First-principles data

Task: estimate the PBEsol result for orthorhombic ordered Mg₀.₈Zn₀.₂O (No. 71) (P = 8 GPa).
Answer: min. optical phonon freq. at Γ (imag. as negative) 154.8 cm-1, lattice thermal conductivity (κ_xx + κ_yy + κ_zz)/3 at 300 K 26.31 W/m-K and lattice thermal conductivity (κ_xx + κ_yy + κ_zz)/3 at 300 K with one isotope per element 27.73 W/m-K

Q: What does r²SCAN give for orthorhombic HfZrTi₂N₄ (No. 25)?
A: The electron-phonon interaction constant lambda is 0.401 and the electronic mean free path at T = 300 K is 7.545 nm.

Q: What does r²SCAN give for monoclinic Ba₂SiGeSe₆ (No. 5)?
A: The average electron effective mass is 0.47 m_0.

Task: estimate the PBEsol result for In3Ga5Sb8 (I-4m2).
Answer: polycrystalline shear modulus in the Voigt-Reuss-Hill approximation 24.08 GPa, Young's modulus E in the Hill approximation 61.76 GPa, highest zone-center phonon frequency of the computed cell 204.3 cm-1, E_mix (ref. InSb and GaSb, both F-43m) 16.17 meV/atom, Poisson's ratio from the Hill-averaged bulk and shear moduli 0.282 and Vickers hardness (empirical model) 3.636 GPa

Q: What does HSE06 give for rhombohedral Y₃MoO₆ (No. 148) (remark: doubtful)?
A: The hole eff. mass (directional harmonic avg.) is 4.335 m_0.

Task: estimate the HSE06 result for tetragonal YScCu (No. 107).
Answer: mean density of states in a window of roughly ±0.2 eV centred on E_F 0.621 states/eV per atom, mean Fermi speed 3.400 10⁵ m/s, polycrystalline shear modulus in the Voigt-Reuss-Hill approximation 36.49 GPa, Young's modulus E in the Hill approximation 91.66 GPa, C11 112.5 GPa and C12 32.26 GPa

Q: What does SCAN+rVV10 give for orthorhombic AlGa₃C₂O₂ (No. 42)?
A: The formation enthalpy is -0.9 eV/atom.

Task: estimate the PBEsol result for InAl4P5 (I-4) (remark: without LO-TO splitting).
Answer: highest phonon wavenumber at q = 0 (without LO–TO splitting) 435 cm-1

Q: What does PBEsol give for KRb3AuICl2 (Pm)?
A: The ε_s is 6.

Q: What does rVV10 give for trigonal Ta₂Mo₂S₇Se (No. 156) (remark: without LO-TO splitting)?
A: The highest phonon wavenumber at q = 0 (without LO–TO splitting) is 373 cm-1.

Task: estimate the HSE06 result for rhombohedral ordered Sr₀.₅Ca₀.₅O (No. 166) ((11-20) biaxial strain, ε = -1.5%).
Answer: calculated E_g (direct) 5.130 eV

Task: estimate the HSE06 result for Sc6YInO12 (R-3) (on the lattice of Sc6YGaO12) (remark: without LO-TO splitting).
Answer: highest phonon wavenumber at q = 0 (without LO–TO splitting) 696 cm-1

Q: What does r²SCAN give for tetragonal BeSiBi₂ (No. 122)?
A: The average electron effective mass is 0.15 m_0.

Q: What does HISS give for Heusler ScPd₂In (remark: without LO-TO splitting)?
A: The highest phonon wavenumber at q = 0 (without LO–TO splitting) is 214 cm-1.

Q: What does r2SCAN+SOC give for monoclinic RbCsAg₃AuAs₂ (No. 8)?
A: The hole eff. mass (directional harmonic avg.) is 0.363 m_0.

Q: What does r²SCAN give for orthorhombic AcAg₂BS₄ (No. 23) (-1.2% uniaxial deformation along [100])?
A: The min. optical phonon freq. at Γ (imag. as negative) is 18.47 cm-1.

Task: estimate the LDA result for trigonal Ni₂Cu₂Ge (No. 164).
Answer: mean density of states in a window of roughly ±0.2 eV centred on E_F 0.552 states/eV per atom

Task: estimate the MACE-MPA-0 (machine-learned potential) result for cubic Zr₆PdSb (No. 200).
Answer: formation enthalpy -0.4 eV/atom

Task: estimate the r²SCAN result for tetragonal CsNaHgS₂ (No. 119) (remark: doubtful).
Answer: one-third of the trace of the high-frequency dielectric tensor 5.144 and long-wavelength refractive index n_∞ averaged over polarisation directions 2.268

Q: What does HSE12s give for rhombohedral CrGeS₂ (No. 166) (at the lattice parameters of CrSnS₂)?
A: The mean density of states in a window of roughly ±0.2 eV centred on E_F is 0.226 states/eV per atom, the spin polarization near E_F is 34.63 % and the largest single-site spin moment (m_max) is 3.024 μ_B.

Task: estimate the PBEsol result for rhombohedral Cs₃SbTe₃ (No. 160).
Answer: min. optical phonon freq. at Γ (imag. as negative) 30.24 cm-1

Q: What does HSE06 give for rhombohedral ordered Ti₀.₂Hf₀.₈ (No. 166)?
A: The net spin moment is 0.8 Bohr magnetons per atom.

Task: estimate the TM result for HfPd2Ag (P4/mmm).
Answer: mean density of states in a window of roughly ±0.2 eV centred on E_F 0.807 states/eV per atom and mean Fermi speed 3.650 10⁵ m/s

Q: What does PBEsol give for monoclinic CdZn₄Al₂ (No. 12)?
A: The min. optical phonon freq. at Γ (imag. as negative) is 40.16 cm-1, the electron-phonon interaction constant lambda is 0.689 and the electronic mean free path at T = 300 K is 8.398 nm.